First-principles data

Within r2SCAN, V_O defect in a stack of m-HfO2(010) sandwiched between TiN(001) electrodes, with added O at an areal density of 7.5 nm⁻² (site in the monoclinic-phase HfO2 film with 4 Hf bonds, 7.1 Å from the electrode's outermost plane at interface 1, 9.4×10¹³ cm⁻²) (remark: one site in one model; only metastable here) is found to have a charge state of the defect when the electrode sets the Fermi level of 1 e, a change in the electrode's Bader electron count caused by the defect of 0.34 and a shortest Hf-Hf distance across the vacancy of 3.53 Å.